DFT-r2SCAN gives Cu2BeSiSe2S2 (Pm, No. 6) (2 + 2 superlattice) (remark: doubtful: the cells may differ in a second way, such as a distortion that only some of them made, so their differences needn't come from the stated change) an average nearest-neighbor distance around Se (CN = 4) of 2.347 angstrom and an average nearest-neighbor distance around S (CN = 4) of 2.222 angstrom.
DFT-HSE06 predicts that Y2SrSe2S2 (P2/m, No. 10) (3 + 3 superlattice) has an average nearest-neighbor distance around Se (CN = 4) of 2.914 angstrom and an average nearest-neighbor distance around S (CN = 4) of 2.819 angstrom.
r2SCAN+rVV10 predicts that NiMnSeS (Pmm2, No. 25) (1 + 1 superlattice) has an average nearest-neighbor distance around Se (CN = 4) of 2.318 angstrom.
DFT-r2SCAN gives InAgSeS (Pc, No. 7) (2 + 2 superlattice) an average nearest-neighbor distance around Se (CN = 4) of 2.651 angstrom and an average nearest-neighbor distance around S (CN = 4) of 2.531 angstrom.